First-principles data

Formula & Space group & System & Theory & Remark & Result \\
\hline
reaction Ti(N(CH3)2)2Cl2* + SiI3* → Ti(N(CH3)2)2Cl* + SiClI3* on Si-terminated C49-TiSi2(021) (axes a < c < b) & - & - & r2SCAN+rVV10//rev-vdW-DF2 & this method puts whole depositions too far uphill; the surface itself rearranges; an adsorbate has partly split & ΔE$_r$ (each adsorbed species calculated separately) 1.22 eV \\
free-standing (100) slab of nonpolar orthorhombic (Pbcn) Hf$_{0.5}$Zr$_{0.5}$O$_2$ with 6 cation layers & - & indices for lattice parameters 4.9, 5.7 and 5.2 Å, cation planes alternately Hf and Zr, ε$_{biaxial}$ = -3%, pristine surfaces & HSE06 on r2SCAN+rVV10 geometries & this method missed its lab check; it may have no barrier to the lower form; only metastable; the k-mesh can miss a band edge & E$_{vac}$ − E$_{VBM}$(bulk) on the side with the higher vacuum level 8.81 eV; ionisation energy from the bulk band edge (face with the lower vacuum level) 8.54 eV \\
Si(110) surface with all other sites capped by H & - & band of the Si-H stretch of SiH bonded to three Si (4 modes per cell) at the reacting site after the step SiCl4(g) → SiCl3* + Cl* (at two bonded surface atoms (bare Si and bare Si)), supercell cross-section 1.3 nm² & DFT-PBEsol & the product may have lower forms & average length of the bonds undergoing the stretching vibration 1.503 Å \\
BCl3 adsorbed on bare InAs(110) & - & coverage 0.64 per nm², intact & r2SCAN+rVV10 & this method missed its lab check & ΔE$_{ads}$ (negative means binding) -1.10 eV \\
amorphous indium-zinc oxide (1:2 In:Zn) & - & Zn atom (with a share of the trapped electrons; neighbours O at 1.94, 1.97 and 2.07 Å; nearest metal Zn at 2.51 Å; 1.54 Å from the defect) at an O vacancy (charge 0; the missing O was bonded to 2 In and 2 Zn; nearest metals Zn at 1.5 Å, Zn at 1.6 Å, In at 2.3 Å, In at 2.6 Å and Zn at 2.9 Å) & HSE06 on r2SCAN geometries & such values missed their lab check; a learned potential made the glass; the sign means little, as η is near 1 & electric quadrupole interaction constant C_Q(⁶⁷Zn) 15.5 MHz; asymmetry parameter η of the electric field gradient tensor 0.92 \\
Ge dangling bond back-bonded to three O atoms near the GeO$_2$/Ge(111) interface & - & at a depth of 5.9 Å in amorphous GeO$_2$ from interface 2 & hybrid DFT (HSE06) & one site in one model & net spin magnetic moment in charge state 0 1 Bohr magnetons; shortest bond distance from the Ge atom, to a neighbouring O, charge state 0 1.757 Å; Q(Ge) from IAO analysis, charge state 0 1.28 e; largest local magnetic moment by Hirshfeld analysis, on Ge, charge state 0 0.60 Bohr magnetons \\
Ti solute at the Σ5(310)[001] STGB in fcc Al & - & areal solute density 1/1.01 nm⁻² & RPBE & the same calculation in r2SCAN missed its lab check; may depend on the cell's size & segregation energy at the most stable site, relative to a substitutional site in bulk Al (negative = favorable segregation) -0.09 eV \\
oxidative addition Rh(CH$_2$CHCH$_2$)(CO)(g) + SiHCl$_3$(g) → RhH(CH$_2$CHCH$_2$)(SiCl$_3$)(CO)(g) & - & - & CCSD(T)//ωB97X-D3(BJ) & the same calculation in ωB97M-V missed its lab check on transition metals' reaction enthalpies; the bond is only partly broken in the product & enthalpy change of the reaction at 298 K -160.5 kJ/mol \\
gaseous Sc(OEt)2 & - & name: diethoxoscandium & ωB97M-V//ωB97X-D3(BJ) & not checked against measurements & adiabatic electron affinity (AEA) 0.67 eV \\
magnesium oxide & - & (N$_{\mathrm{O}}$–B$_{\mathrm{Mg}}$) defect complex, charge +1, spin 1/2, about Cs symmetry, nucleus: Mg with 5 O at 2.04 to 2.13 Å and 1 N at 2.25 Å, 2.25 Å from the atom with the most spin, mean of 2 alike & DD-PBE0 on HSE06 geometries & this charge is never the stable one; the isotropic part lacks core polarization & isotropic hyperfine constant a(²⁵Mg) 1.38 MHz; anisotropic ²⁵Mg hyperfine coupling constant b (A∥ = a + 2b) -0.70 MHz \\
gaseous SiF3(OEt) & - & name: ethoxytrifluorosilane & G0W0@ωB97X-D3(BJ)//ωB97X-D3(BJ) & - & IE of occupied level 7, numbered from the top with degenerate levels merged 16.1 eV; IE of occupied level 8, numbered from the top with degenerate levels merged 16.3 eV; IE of occupied level 9, numbered from the top with degenerate levels merged 16.9 eV; IE of occupied level 10, numbered from the top with degenerate levels merged 17.2 eV; IE of occupied level 11, numbered from the top with degenerate levels merged 18.3 eV; IE of occupied level 12, numbered from the top with degenerate levels merged 18.4 eV \\
reaction Hf(cyclo[CCHCHCHCH])Cp(NH)Cl* → Hf(cyclo[CCHCHCHCH])(NH)Cl* + (Cp)* on Hf/N-terminated HfN(100) & - & - & optB88-vdW//rev-vdW-DF2 & this method puts whole depositions too far uphill & ΔE$_r$ (each adsorbed species calculated separately) -0.38 eV \\
cubic SrTiO$_3$ (Pm-3m) containing 6.2×10²⁰ cm⁻³ substitutional Ce on Ti sites (3.7% site fraction) & - & periodic charge-neutral doping, pristine r2SCAN lattice constants, SOC not included & DFT (r2SCAN) & not checked against measurements; forms that distort the whole host were lower & E$_V$(doped) − E$_V$(undoped) with the host cores aligned -0.026 eV; unfolded spectral weight of the valence band maximum 99 %; cerium character of the valence band edge 0.0 %; CBM energy of the doped crystal relative to the pristine CBM, after alignment at the host cores 0.026 eV; Bloch spectral weight of the CB edge 83 %; Ce-projected weight of the conduction-band edge 0.1 % \\
silicon dangling bond back-bonded to three O atoms with an F atom added, near the interface of SiO$_2$ on silicon(111) & - & at a depth of 4.8 Å in amorphous SiO$_2$ from interface 2 & hybrid DFT (HSE06) & one site in one model & net spin magnetic moment in charge state 0 0.00 Bohr magnetons; shortest bond distance from the F atom, to a neighbouring Si, charge state 0 1.571 Å; Q(F) from IAO analysis, charge state 0 -0.53 e \\
β-gallium oxide & C2/m, monoclinic & (Li$_{\mathrm{Ga}}$–Fe$_{\mathrm{Ga}}$) defect complex, charge 0, spin 5/2, on the Ga site with 4 O at a mean 1.84 Å and the Ga site with 6 O at a mean 2.00 Å, about C1 symmetry, nucleus: Ga with 6 O at 1.93 to 2.07 Å, 4.68 Å from the atom with the most spin & hybrid DFT (HSE06) & the isotropic part lacks core polarization & gallium-69 hyperfine parameter along the principal axis of weakest coupling -12.9 MHz; middle principal value of A(⁶⁹Ga) by magnitude -13.2 MHz; largest-magnitude principal value of the ⁶⁹Ga hyperfine tensor -13.7 MHz \\
3C-silicon carbide & - & Fe$_{\mathrm{Si}}$ defect, overall spin moment 4 μB when the defect charge is 0, 5 μB when it is -1 & DD-r2SCAN & such values missed their lab check & reorganization energy in charge state 0, from the optimized geometry of charge state -1 0.28 eV; dimensionless Huang–Rhys coupling constant S for the defect relaxing in charge state 0 from its charge -1 geometry 3.7; effective vibrational energy ħΩ of the charge 0 state along the 0/-1 configuration coordinate 65 meV; reorganization energy in charge state -1, from the optimized geometry of charge state 0 0.30 eV; dimensionless Huang–Rhys coupling constant S for the defect relaxing in charge state -1 from its charge 0 geometry 3.8; effective vibrational energy ħΩ of the charge -1 state along the 0/-1 configuration coordinate 69 meV \\
amorphous indium-gallium oxide (2:1 In:Ga) & - & O atom (of a hydroxyl; neighbours In at 2.10 Å (which has 6 O), In at 2.12 Å (6 O); H at 0.982 Å; 0.98 Å from the defect) at interstitial H (charge +1; as a hydroxyl; nearest metals In at 2.5 Å, In at 2.5 Å, In at 2.6 Å, In at 2.9 Å and Ga at 3.0 Å) & DFT (r2SCAN) & not checked against measurements; a learned potential made the glass; without the cell's charged background, about 0.2 eV higher per unit of positive charge; with the core hole its sign may differ & O 1s binding energy shift without final-state effects, relative to the O average in the defect-free film 0.20 eV; O 1s binding energy shift in the initial-state approximation, relative to the same atom without the defect 0.85 eV \\
reaction Ru(EtCp)(dmpd)* → Ru(dmpd)* + (EtCp)* on Ru(10-15) precovered with 5.9 CO per nm² & - & 1.69 nm² cell, dmpd: 2,4-dimethylpentadienyl & RPBE//rev-vdW-DF2 & any barrier to entering the layer is left out; no saddle was found on the path; the top lies below the separated reactants or products & E$_{max}$ of the proposed path vs. gas-phase reactant 0.73 eV \\
intermediate complex in the gas-phase insertion reaction of RhCl(CO)$_2$ with GeH$_2$ forming Rh(GeH$_2$Cl)(CO)$_2$ & - & singlet, not on the pathway, new bonds present alongside those to be cleaved & ωB97M-V//ωB97X-D3(BJ) & not checked against measurements & ΔH(298 K) relative to separated reactants -214.6 kJ/mol \\
Ru monomer on Cu(111) with a quarter of the first-layer atoms replaced by Co & - & - & transition-state theory on PBEsol & not checked against measurements; a lower site may have been missed; the added element's arrangement is assumed; the prefactor is assumed, and may be tenfold off & site-exchange rate per path with a top-layer atom, 25 °C 1.7e-08 s⁻¹; site-exchange rate per path with a top-layer atom, 100 °C 0.00017 s⁻¹; site-exchange rate per path with a top-layer atom, 250 °C 6.3 s⁻¹; site-exchange rate per path with a top-layer atom, 400 °C 2100 s⁻¹ \\
amorphous indium-zinc oxide (1:1 In:Zn) & - & O atom (bonded to 2 In and 2 Zn; 2.83 Å from the defect) at interstitial H (charge +1; as a hydroxyl; nearest metals In at 2.6 Å, In at 2.7 Å, In at 2.8 Å, Zn at 3.0 Å and In at 3.1 Å) & HSE06 on r2SCAN geometries & such values missed their lab check; a learned potential made the glass & C_Q(¹⁷O) -2.21 MHz \\
Zn/Hf co-substituted wurtzite AlN with cation-site fractions of 8.33% Zn and 8.33% Hf & - & film orientation (0001), biaxial strain +3%, one Al$_{40}$Zn$_4$Hf$_4$N$_{48}$ SQS, switching path: uniform, via layered hexagonal & r2SCAN+rVV10 & this method missed its lab check; real films switch at far lower fields & homogeneous-switching coercive field from the path's steepest slope, forward 18.4 MV/cm; intrinsic coercive field from max. dE/dP along the path, backward switching 18.8 MV/cm \\
amorphous phase of In-Ga-Zn-O with 1:4:1 cation stoichiometry & - & Ga atom (bonded to 5 O; 2.38 Å from the defect) (the higher in coupling of 2 such) at interstitial H (charge +1; as a hydroxyl; nearest metals Ga at 2.4 Å, Ga at 2.4 Å, Zn at 2.4 Å, Ga at 2.8 Å and Zn at 3.1 Å) & LAK on r2SCAN geometries & such values missed their lab check; a learned potential made the glass & ⁷¹Ga quadrupole coupling C_Q (eQV_zz/h) 16.3 MHz \\
amorphous phase of In-Ga-Zn-O with 3:2:1 cation stoichiometry & - & Ga atom (bonded to 5 O at 1.90 to 2.00 Å), melt-quench model no. 3, without defects & HSE06 on r2SCAN geometries & such values missed their lab check; a learned potential made the glass & ⁷¹Ga quadrupole coupling C_Q (eQV_zz/h) 20.4 MHz \\